First-principles data

r2SCAN predicts that Ir6BeSn5B in P-6 has a volume per atom of 16.8 Å^3/atom.